Calculated properties

According to PBEsol, a neutral vacancy on the Ga sublattice (V_Ga) in orthorhombic AsGaInP (I2_12_12_1) (32-atom cell, chemical potentials of the pure elements) has an E_f of 3.49 eV. According to PET-OMat-S (machine-learned potential), the neutral C interstitial (C_i) in hcp gold (P6_3/mmc) (36-atom cell, chemical potentials of the pure elements) has an E_f of 3.65 eV.